r2SCAN+U predicts that CaSc2VO6 (P1) has an average partial charge on calcium by Bader partitioning of 1.57 e, an average partial charge on scandium by Bader partitioning of 2.09 e, an average partial charge on vanadium by Bader partitioning of 2.21 e and an average partial charge on oxygen by Bader partitioning of -1.33 e.

r2SCAN+U predicts that LiMgVF6 (P42nm) has a nearest-neighbour bond length d(V–F) of 1.93 Å, a nearest-neighbour bond length d(Mg–F) of 1.97 Å and a nearest-neighbour bond length d(Li–F) of 2.00 Å.

r2SCAN gives AlCaMgZn (F-43m) an ωp of 6.04 eV, a vF,rms of 10.6 ×10⁵ m/s and a product of electrical resistivity ρ and carrier mean free path λ of 14.3 ×10⁻¹⁶ Ω m².

r2SCAN gives In2Pt3Sb (Cmcm) a CIELAB lightness L* of 80, an a* coordinate in CIELAB color space of 2, a b* (CIELAB color) of 6 and a metric chroma C*ab of 6.

HSE06 predicts that B2CeO6Rb2 (R-3m) has a calculated minimum direct band gap of 3.12 eV and a calculated band gap including spin-orbit coupling of 3.04 eV.

r2SCAN predicts that RhSZr3 (Cmcm) has a reflectance trough wavelength of 430 nm and a reflectance at the dip of 40 %.

r2SCAN gives La6NO5 (C2/m) a G-modulus of 66.4 GPa, a modulus of elasticity of 171 GPa, a Poisson's ratio of 0.29, a mass per unit volume of 7.42 g cm⁻³, an incompressibility K of 133 GPa and a universal anisotropy index (5G_V/GR + KV/KR − 6) of 0.34.

r2SCAN+rVV10 shifted to the HSE06 gap predicts that Cs3BiO3 (P213) has a n(0) of 1.88, a high-frequency relative permittivity of 3.55, a n at 589 nm of 1.94, a Vd of 21, a direct absorption onset at α = 1 μm⁻¹ of 4.33 eV and a calculated optical absorption onset relative to Eg of 0.04 eV.